| formula | space group | theory | calculated minimum direct energy gap [eV] |
|---|---|---|---|
| VGa3O7 | R3m | GW (G0W0 from r²SCAN) | 5.758 |